First-principles data

Crystal, Space group, System, Theory, Remark, Result
Sc3O, R-3c, "Lu substituting for Sc, 1 in 24", TM, -, N(E) within ~0.4 eV of EF 1.088 states/eV per atom
Hf4C2AsTe, P-6m2, -, SevenNet-l3i5 (machine-learned potential), -, compression modulus 167 GPa
NaSnGaF6, P312, "F_i^×, 27-atom cell", WC, -, net μ_spin per cell 1 μB; largest local magnetic moment (spin contribution) 0.490 μB
Mg2SeI2, -, "Te_Se in a sheet, 1 in 7", WC, -, valence band maximum below the vacuum level 6.1 eV
purple plague (AuAl2), Fm-3m, -, LDA, doubtful, N(E) within ~0.4 eV of EF 0.339 states/eV per atom
YAlO3, R-3c, "Al_Y^×, 40-atom cell, from the pure elements", LDA, doubtful: it includes the strain energy of another functional's geometry, E_f 3.7 eV
LaBi2Sn3O6Br3, Cm, -, GGA-PBEsol, -, E_f -1.7 eV atom⁻¹
CsNaPtAs2, C2/c, "V_Na^×, 30-atom cell", HSE, -, calculated largest gap near EF 1.398 eV; calculated energy of the lowest unoccupied state relative to the highest occupied state 0.000 eV